r²SCAN ΔSCF on r²SCAN+rVV10 geometries predicts that a Cl atom (bonded to Hf; accepting an H bond from O; Cl-Hf 2.43 Å) of intact adsorbed HfCl4 on amorphous InGaZnO4 with a surface OH density of 6.9 nm⁻² (surface coverage 0.86 nm⁻²) (remark: not checked against measurements; one small patch, and a learned potential made the glass; the surface is metastable, as it has a lower form; a bond of the surface opens) has a Cl 2p3/2 core-level shift (CLS) from the line of Cl bound to Hf in gas-phase HfCl4 of -3.71 eV, an initial-state contribution to the chlorine 2p3/2 chemical shift from chlorine bonded to hafnium in HfCl4 vapour of -2.64 eV and a screening term in ΔE_B(Cl 2p3/2) relative to Hf-bound Cl in HfCl4(g) of -1.07 eV.

r²SCAN+rVV10 gives the reaction MeSO3H → O3SMe* + H* (by O-H scission; MeSO3H = methanesulfonic acid) on amorphous HfO2 with 6.7 OH per nm² (1.19 nm² cell) (remark: not checked against measurements; one patch of a glass that a learned potential made) a ΔE, separated reactants → adsorbed products of -2.15 eV.

HSE06-D3(BJ)//r²SCAN+rVV10 with a ωB97M-V cluster correction gives the etch step (*O)Si(OH)3 + HF(g) → *OH + SiF(OH)3(g) (HF breaking the last Si-O back bond; once the site has reacted with 2 H2O) on low-cristobalite SiO2(101) carrying 4.9 single silanol (≡Si–OH) sites per nm² (computational cell spanning 1.63 nm² in the surface plane) (remark: not checked against measurements) an E_ads = E(surface + reactant) − E(surface) − E(reactant) of -0.71 eV, an energy of reaction for infinitely separated reactants and products of 0.37 eV, a ΔE (separated reactants → adsorbed products) of -0.83 eV and a desorption energy of the gas-phase product of 1.21 eV.

ωB97X-D3(BJ) predicts that the metathesis reaction NbF5 + AlH3 → NbHF4 + AlH2F in the gas phase has a reacting Nb-F bond length in reactant 1 of 1.87 Å, a Nb–F Mayer bond order in the first reactant (reacting bond) of 0.93, a Hirshfeld charge q_Nb in reactant 1 of 1.16 e, a length of the reacting Al–H bond in the second reactant of 1.59 Å, a Mayer bond order (MBO) of the reactive Al–H bond in the second reactant of 0.95 and a charge on the aluminum centre in the second reactant by Hirshfeld partitioning of 0.49 e.

transition-state theory on rev-vdW-DF2//r²SCAN+rVV10 predicts that the reaction N-MoCl4* + N2H4 → N-MoCl3(NHNH2)* + HCl (co-reactant's ligand exchange; following N-H* + MoCl5 → N-MoCl4* + HCl; the grafted Mo is bonded to one N of the surface; one surface proton has also moved) on β-Si3N4(0001) with mixed NH2 (6.0 per nm²) and NH (6.0 per nm²) termination (cell cross-section 1.50 nm² parallel to the surface) (remark: r2SCAN+rVV10 missed its lab check on barriers; a lower path may exist; the products lie above the transition state; the saddle may be that of another motion) has a log10 r (r in s⁻¹ per free site), from the gas phase at 1 Torr and 100 °C of 0.1, a log10 r (r in s⁻¹ per free site), from the gas phase at 1 Torr and 200 °C of 0.5, a log10 r (r in s⁻¹ per free site), from the gas phase at 1 Torr and 300 °C of 0.8, a log10 r (r in s⁻¹ per free site), from the gas phase at 1 Torr and 400 °C of 1.0, a log10 k_ads→TS (k in s⁻¹) at 100 °C of 0.3 and a log10 k_ads→TS (k in s⁻¹) at 200 °C of 3.1.

transition-state theory on optB88-vdW//r²SCAN+rVV10 (no better than guessing on published processes) gives the initial uptake of MoCl5 after the inhibitor 1-hexene (100 Pa; a full layer wherever it stays) on adsorbate-free W(110) against non-crystalline Si3N4 with 4.3 NH2 and 4.3 NH per square nanometre (precursor partial pressure 10 Pa) (remark: r2SCAN+rVV10 missed its lab check on sticking probabilities; first steps on ideal surfaces, not a film's selectivity; one patch of a glass that a learned potential made; the slab has a lower form; this approach missed its lab check on selectivity; uptake on Si3N4 may be too high; uptake on W(110) is rough) a log10(R_W(110)/R_Si3N4) for uptake at 250 °C of 0.0, a log10(R_W(110)/R_Si3N4) for uptake at 400 °C of 0.0 and a log10(R_W(110)/R_Si3N4) for uptake at 550 °C of 0.4.

PBE0-D3(BJ)//ωB97X-D3(BJ) (ωB97X-V for some structures) predicts that the gas-phase reaction of Ru(C6H6) with H2 giving the oxidative-addition product RuH2(C6H6) (remark: the same calculation in ωB97M-V missed its lab check on transition metals' reaction enthalpies) has a heat of reaction ΔH at 298 K of -127.5 kJ mol⁻¹.

r²SCAN+rVV10 gives the 3-cation-layer unsupported (112) slab of anatase TiO2 (space group I41/amd) (clean slab) (remark: not checked against measurements; the k-mesh can miss a band edge) an electron affinity from the bulk CBM, averaged over both surfaces of 5.65 eV.

r2SCAN meta-GGA predicts that wurtzite AlN with Zn on 8.33% of the cation sites and Ge on 8.33% of the cation sites (stress-free, one quasi-random Al40Zn4Ge4N48 cell) has a static relative permittivity ε_r normal to c at constant strain of 8.22 and an ε_33^S (static) of 9.64.

DD-RSH-CAM predicts that Mg_i in monoclinic Ga2O3 has a nearest-neighbour distance d_NN of Mg (neighbour: O), charge +2 of 1.90 Å.

HISS gives O vacancy in amorphous Ga–Zn–O with a cation ratio Ga:Zn of 2:1 (realization no. 6 of the 168-atom cell, electron chemical potential at the CBM, atomic reference ½O2) (remark: a learned potential made the glass; not checked against measurements) a formation energy of the energetically most favourable site, charge +2 of 4.90 eV.

r2SCAN meta-GGA gives a Zn atom (bonded to 5 O; 3.47 Å from the defect) at an O vacancy (charge 0; the missing O was bonded to 3 Ga; nearest metals Ga at 1.5 Å, Ga at 1.7 Å, Ga at 2.3 Å, Ga at 3.1 Å and Zn at 3.1 Å) in In-Ga-Zn oxide (amorphous, 1:4:1 metal atomic ratio) (remark: such values missed their lab check; a learned potential made the glass) a ⁶⁷Zn NQCC (C_Q) of -15.4 MHz and a quadrupolar asymmetry parameter η_Q of 0.30.

optB88-vdW//rev-vdW-DF2 gives HCOO on Mo(110) with 8.9 preadsorbed Cl atoms per nm² (1.12 nm² of surface per periodic cell) (remark: the same calculation in rev-vdW-DF2 missed its lab check on clean surfaces; the layer rearranges into a higher form than its reference, and a lower one may exist) a formation energy (gas-phase references: H2O, CH4, H2) of 1.56 eV and a change in adsorption energy relative to the clean surface (positive = weaker binding) of 1.81 eV.

r²SCAN ΔSCF on r²SCAN+rVV10 geometries gives a Cl atom (in C10H10ClHf; bonded to Hf, and to Ru of the surface) of reacted HfCp2Cl2 (split into C10H10ClHf (on Ru) and Cl (on Ru)) on bare Ru(0001) surface (surface coverage 0.99 nm⁻²) (remark: not checked against measurements; other products may be lower) a core-level Cl 2p3/2 binding-energy shift (relative to Cl bonded to Hf in gaseous HfCp2Cl2, after adding the adsorbate-free surface's work function) of -0.15 eV, an initial-state part of the Cl 2p3/2 shift (relative to Cl bonded to Hf in gaseous HfCp2Cl2, after adding the adsorbate-free surface's work function) of 2.33 eV and a final-state (screening) part of the Cl 2p3/2 shift (relative to Cl bonded to Hf in gaseous HfCp2Cl2, after adding the adsorbate-free surface's work function) of -2.48 eV.

LAK on r²SCAN geometries predicts that an O atom (bonded to 3 In and 1 Zn; 2.63 Å from the defect) at interstitial H (charge -1; as H on metal; nearest metals In at 1.8 Å, Zn at 2.2 Å, Zn at 2.5 Å, Zn at 3.2 Å and In at 3.3 Å) in In-Ga-Zn oxide (amorphous, 5:1:6 metal atomic ratio) (remark: such values missed their lab check; a learned potential made the glass; usually not the lowest form at this charge) has a ¹⁷O QCC (C_Q) of -2.42 MHz.

r²SCAN+SOC predicts that WNiP2 (space group No. 194) (geometry optimized at the r²SCAN level) has a mean Fermi velocity v_F of 5.07 ×10⁵ m/s.